Computed values

HSE06 hybrid DFT gives CsAuGeS4 [P42/mnm] a calculated electronic band gap of 2.58 eV.